Simulation summary

compound	space group	method	remark	bulk modulus B [GPa]
CoHf2Ni6	C2/m	PBEsol	-	212
GaHf6InN	F-43m	r2SCAN	-	139
GeNiZr4	I422	PBEsol	-	125
BaMg2Ag4Zn	R-3m	PBEsol	-	49
InIrMgZr	F-43m	PBEsol	-	142
Cu3S4Zn	P-43m	PBEsol	-	91
Co5IrNi4	P3m1	PET-OMat-S (machine-learned potential)	-	194
AgCaGe2	Pnma	MACE-MPA-0 (machine-learned potential)	-	50
Cs2NbSeCl5	I4mm	PBEsol	-	11
AsGa6In2P3Sb4	Fmm2	PET-OMat-S (machine-learned potential)	-	52
Ga3InP3Sb	Pm	MACE-MPA-0+D3(BJ) (machine-learned potential)	-	68
In2Mn2Nb3Ta	I4/mmm	MACE-MPA-0 (machine-learned potential)	-	127
AsHfPZr	P-3m1	MACE-MPA-0 (machine-learned potential)	-	132
FeRu3Sc4	I4/mmm	MACE-MPA-0 (machine-learned potential)	-	131
Ir2Se3Te3V	Cm	SevenNet-0 (machine-learned potential)	-	66
Cs2SnBr4I2	I4/mmm	PBEsol	-	11
AcLa	P4/mmm	PBEsol	-	28
Au4La	I4/mmm	HSE06	-	100
Al3Ge4InO14	R-3m	MACE-MPA-0 (machine-learned potential)	-	195
Pb2SeSnTe2	P3m1	PET-MAD-S 1.6 (machine-learned potential)	-	42
Co4Fe2Ge3Si	Pmm2	MACE-MPA-0 (machine-learned potential)	-	173
Cd5Se7Zn2	R3m	MACE-MPA-0 (machine-learned potential)	-	43
GeSe8Si2Sn	C2	MACE-MPA-0 (machine-learned potential)	-	18
AgMgPtZr	F-43m	SevenNet-0 (machine-learned potential)	-	122
Nb3C2	P4/mbm	r2SCAN	-	267
Al3BaGaO7	P63	PBEsol	-	156
MoRuV	P4/nmm	PBEsol	-	261
ordered Hf0.2Ti0.8N	Immm	PET-OMat-S (machine-learned potential)	-	262
BaCF	C2/m	PET-MAD-S 1.6 (machine-learned potential)	-	48
Ga4Pt3Sr	P4/mmm	BEEF-vdW	-	85
Cr3Fe2Ir4	Immm	PBEsol	not the ground state; doubtful	215
Al2As5Ga2In3P2	Cm	MACE-MPA-0 (machine-learned potential)	-	65